formula	space group	case	functional	calculated max. energy gap near E_F [eV]	calculated HOMO-LUMO gap [eV]
Be₅O₄S	#160	substitutional selenium impurity at the sulfur site, 1 in 4	PBE0@PBE	1.956	1.956